First-principles data

An iron atom occupying an aluminum lattice site (site 2 of 2) in monoclinic ordered In0.75Al0.25As (Cm) (1-in-6 replacement) was studied in DSH, where its calculated widest gap near the Fermi level equals 0.961 eV, its calculated gap between filled and empty levels equals 0.961 eV, its net spin moment of the cell equals 5 μB and its largest spin moment on one atom equals 4.258 μB.
Within HSE06, a neutral tellurium monovacancy (site 2 of 4) in a sheet of Sb6SeTe8 (30-atom simulation cell) is found to have a calculated widest gap near the Fermi level of 0.950 eV and a calculated gap between filled and empty levels of 0.950 eV.
Within HISS, a neutral O interstitial in NaN3 (R-3m) (32-atom cell) is found to have a calculated widest gap near the Fermi level of 3.449 eV, a calculated gap between filled and empty levels of 3.449 eV, a net spin moment of the cell of 2 μB and a largest spin moment on one atom of 0.613 μB.
A neutral tellurium antisite on the lead site (next to 1 S, 3 Se and 2 Te) in monoclinic Pb4SSe2Te (P2/m) (32-atom simulation cell) was studied in HSE06 (remark: doubtful: the cells may differ in a second way, such as a distortion that only some of them made, so their differences needn't come from the stated change), where its calculated widest gap near the Fermi level equals 0.579 eV and its calculated gap between filled and empty levels equals 0.579 eV.